Calculated properties

According to r²SCAN, tetragonal BaPd2AuP in P4/nmm has a volume of 21 Å³ per atom. At the GGA-PBEsol level, hexagonal TaH2 in P63mc shows an energy of formation of -0.2 eV per atom. At the r²SCAN level, beta-HgS shows a density of 7.42 g/cm³, a cohesive energy of 1.92 eV/atom and a states at Fermi level of 0.004 per eV per atom. Experimentally, HgS (F-43m) has a density of 7.7 g/cm³ (black, cubic, 298 K) and a cohesive energy of 95 kcal/mol, or 2.06 eV per atom (four-coordinate structure). According to r²SCAN, monoclinic LiPSe2 in Cc has an energy of formation of -0.6 eV per atom. At the GGA-PBE level, cubic LiMgRuGa in F-43m shows an energy of formation of -0.2 eV per atom. According to anisotropic Eliashberg theory in PBEsol, Mg3AgAl3Si2 in P-62m has a superconducting temperature by anisotropic Eliashberg theory of 0.3 K. At the an optimally tuned hybrid level, triclinic NO2ClF2 in P-1 shows a calculated band gap of 7.8 eV. At the Boltzmann equation in PET-MAD, on a structure that the potential relaxed and DFT didn't level, monoclinic TiPN3 in C2/c (temperature: 300, grain: 20) shows a mean lattice thermal conductivity at 300 K by the Boltzmann equation in a learned potential of 17.66 W/(m K), a lattice thermal conductivity in its best direction at 300 K by the Boltzmann equation in a learned potential of 20.94 W/(m K), a lattice thermal conductivity in its worst direction at 300 K by the Boltzmann equation in a learned potential of 13.91 W/(m K), a ratio of the best direction's lattice thermal conductivity to the worst's at 300 K by the Boltzmann equation in a learned potential of 1.51, a mean lattice thermal conductivity with one isotope of each element at 300 K by the Boltzmann equation in a learned potential of 17.76 W/(m K) and a mean width of the phonons, as a share of their frequency, at 300 K by the Boltzmann equation in a learned potential of 1.1 %. According to r²SCAN, AcNi2 in Fd-3m has a net moment of 0.0 μB per atom. According to r²SCAN, perovskite CaHfO3 has an electronic permittivity of 4.09, a lowest optical vibration at Γ of 86 cm⁻¹, a highest vibration at Γ, with the longitudinal shift of 793 cm⁻¹ and a mean frequency of the polar vibrations of 158 cm⁻¹. According to r²SCAN+rVV10, trigonal TlSbO3 in P-31c has a static permittivity of 11. According to an independent-particle absorption spectrum (r²SCAN, shifted to HSE06's gap), orthorhombic CsKAs3 in Fmmm has an electronic permittivity by independent particles of 7.71, a spread of the onset of absorption between polarisations of 0.58 eV and a calculated height of the onset of absorption above the band gap of 0.11 eV. At the r²SCAN+rVV10 level, tetragonal CsSn2IBr4 in I4/mcm shows a density-of-states mass of the electrons of 0.97 mₑ, an electron mass in the lightest direction of 0.18 mₑ, an electrons' distance to the next band at their edge of 1.00 eV, a density-of-states mass of the holes of 4.65 mₑ, a hole mass in the lightest direction of 1.41 mₑ and a hole mass in the heaviest direction of 5.03 mₑ. At the phonons alone in r²SCAN, at 300 K level, LaMg3 in Fm-3m shows a mean free path of electrons at 300 K in r2SCAN of 9.0 nm. According to r²SCAN with spin-orbit coupling, tetragonal CdTlAs in P4/nmm has an inversion energy by r2SCAN (negative if inverted) of 1.81 eV. According to r²SCAN, CsRbRe2O8 in I-4 has an energy of formation of -2.0 eV per atom. According to r²SCAN+D4, BiBr3 in P21/c has a holes' least distance to the next band, among the states near their edge of 0.00 eV, a hole mass in the lightest direction of 2.45 mₑ, a hole mass in the heaviest direction of 12.11 mₑ, a holes' distance to the next band at their edge of 0.10 eV and a mean electron mass within the layers of 0.52 mₑ. According to r²SCAN, monoclinic Pb4B5P5O24 in C2 has a density of 5.01 g/cm³, an energy above competing phases of 225 meV/atom and a cohesive energy of 5.44 eV/atom. According to r²SCAN, orthorhombic CaLuNi2Ge4 in Amm2 has a net moment of 0.0 μB per atom. At the DD-RSH-CAM level, Li2CaO2 in P-3m1 shows a calculated excess of the least direct gap over the band gap by DD-RSH-CAM of 0.40 eV. According to GGA-PBE, trigonal In6Te5Se4 in P31m has a volume of 34 Å³ per atom. According to r²SCAN, AlP3 in Im-3 has a net moment of 0.0 μB per atom. According to r²SCAN, tetragonal Ba2OI2 in P42/m has a highest vibration at Γ, without the longitudinal shift of 392 cm⁻¹, a strongest Raman line between 120 and 400 cm⁻¹ of 246 cm⁻¹, a scattering efficiency of the strongest Raman line between 120 and 400 cm⁻¹ of 242.6 10⁻⁹ per cm and steradian, a scattering efficiency of all the Raman lines between 120 and 400 cm⁻¹, longitudinal ones aside of 315.2 10⁻⁹ per cm and steradian and a share of the strongest Raman line between 120 and 400 cm⁻¹ in the spectrum's area of 57 %. According to r²SCAN, at 300 K with vibrations, trigonal MgTi2CN2 in P-3m1 has a volume at 300 K with vibrations by r2SCAN of 10.05 Å³ per atom. According to r²SCAN, orthorhombic BiSeBr in Pnma has an electronic permittivity of 7.72. At the r²SCAN+rVV10 level, trigonal Cu2PtBr6 in P-31m shows a density-of-states mass of the electrons of 2.00 mₑ, an electron mass in the lightest direction of 0.36 mₑ, an electron mass in the heaviest direction of 0.68 mₑ, an electrons' distance to the next band at their edge of 0.04 eV, a density-of-states mass of the holes of 1.61 mₑ and a hole mass in the lightest direction of 0.85 mₑ. At the r²SCAN level, monoclinic Ba2AcNb7O17 in P2/m (wavelength: 555, thickness: 200) shows a least plasma energy over polarisations of 0.62 eV, a ratio of the second-greatest to the greatest of the three principal plasma energies of 0.36, a reflectance at 555 nm of 18 %, a lightness L* of 49, a redness a* of 3 and a yellowness b* of 9. At the HSE level, CsPbBiS3 in P21/m shows a calculated band gap of 1.6 eV. According to r²SCAN, monoclinic SrCa7Pd2 in C2/m has an energy of formation of -0.3 eV per atom. According to phonons alone in PBEsol, at 300 K, orthorhombic LaSnH in Cmcm has a mean free path of electrons at 300 K of 10.1 nm. At the r²SCAN, quasi-harmonic to first order level, monoclinic Nd3Gd(BO3)4 in Pm shows a mean linear thermal expansion at 300 K by r2SCAN of 13.0 10⁻⁶/K, a mean linear thermal expansion from 300 to 1000 K by r2SCAN of 14.2 10⁻⁶/K, a mean Grüneisen parameter at 300 K by r2SCAN of 1.95 and a thermal pressure coefficient at 300 K by r2SCAN of 4.61 MPa/K. According to HSE, matlockite (PbClF) has a net moment of 0.0 μB per atom.